Calculated properties

Q: What does r2SCAN meta-GGA give for YPtSn4 (Cmcm)?
A: The ε″ (interband, 3 eV) is 16 and the ε″ (interband, 5 eV) is 6.7.

Q: What does r2SCAN meta-GGA give for monoclinic Fe2SbS3 (Pm, No. 6)?
A: The Drude plasma energy ħΩ_p is 1.77 eV, the root mean square (RMS) electron velocity on the Fermi surface is 2.93 ×10⁵ m/s, the ρ0λ product is 48.4 ×10⁻¹⁶ Ω m², the smallest intraband plasma frequency is 1.13 eV, the plasma frequency along the direction where it is highest is 2.24 eV and the resistivity–mean free path product along the best axis is 29.1 ×10⁻¹⁶ Ω m².

Task: estimate the r2SCAN meta-GGA result for trigonal Sn6InBa2 (P-3m1, No. 164).
Answer: spectral extent of optical hyperbolicity 0.00 eV and average interband dielectric loss factor ε″ over the 800–2500 nm band 40

Q: What does r²SCAN+U+rVV10 shifted to the HSE06 gap give for trigonal Tc2NiO8 (P-3m1, No. 164)?
A: The refractive index for 589 nm light polarised normal to the c axis is 2.24 and the c-axis refractive index at 589 nm is 2.22.

Q: What does r2SCAN meta-GGA give for SrIn2Sn6 (Cmmm)?
A: The formation energy is -0.05 eV/atom.

When Mn (P4132) is measured, the formation enthalpy is 2 kJ/mol (β, 298 K).
Task: estimate the r2SCAN meta-GGA result for cubic manganese metal (Mn) (P4132, No. 213).
Answer: formation energy 0.02 eV/atom

Q: What does r2SCAN meta-GGA give for monoclinic Ag5Mg6Ge (P2/m, No. 10)?
A: The intensity reflection coefficient at 450 nm is 78 %, the intensity reflection coefficient at 550 nm is 79 %, the intensity reflection coefficient at 633 nm is 77 % and the intensity reflection coefficient at 650 nm is 77 %.

Task: estimate the r2SCAN meta-GGA result for LaCu3Au2 (P6/mmm).
Answer: N(EF) including spin-orbit coupling 0.50 per eV per atom

Q: What does r2SCAN meta-GGA give for monoclinic Ni5FeTi6 (P2/m, No. 10)?
A: The ρλ product along the least favorable axis is 19.3 ×10⁻¹⁶ Ω m² and the spin polarization of the current is -37 %.

Q: What does r²SCAN+U give for Ca2PuO4 (Pbam)?
A: The calculated electronic band gap is 2.01 eV.

Task: estimate the HSE06 hybrid DFT result for cubic PaRb2At6 (Fm-3m, No. 225).
Answer: calculated electronic band gap 3.13 eV

Q: What does r2SCAN meta-GGA give for tetragonal InZn2RhBa (P4/mmm, No. 123)?
A: The modulus of rigidity (G) is 27.7 GPa, the Young's modulus of elasticity is 73.0 GPa, the Poisson's ratio is 0.31, the density is 6.54 g cm⁻³, the bulk modulus B is 65.4 GPa and the universal anisotropy index A^U is 6.8.

Task: estimate the r²SCAN+rVV10 result for CsMg4SbP2 (P4/mmm).
Answer: hole effective mass mh* in the (001) plane 1.8 m_e and effective hole mass along the crystallographic c axis 3.2 m_e

Task: estimate the r2SCAN meta-GGA result for orthorhombic IrTiBa4O8 (Cmmm, No. 65).
Answer: average Ba Bader charge 1.55 e, average Ti Bader charge 2.28 e, average Ir Bader charge 1.72 e and average O Bader charge -1.27 e

Q: What does r²SCAN+rVV10 give for Nb3S4 (P-3m1) (remark: metallic, and in good metals electrons carry most of the heat)?
A: The B/G ratio is 1.64, the longitudinal sound velocity is 5.00 km/s, the shear wave velocity is 2.90 km/s, the average speed of sound is 3.21 km/s, the θ_Debye is 371 K and the κph,min is 0.90 W m-1 K-1.

Task: estimate the r²SCAN+rVV10 result for monoclinic BiAuSb2 (C2/m, No. 12).
Answer: formation energy 0.01 eV/atom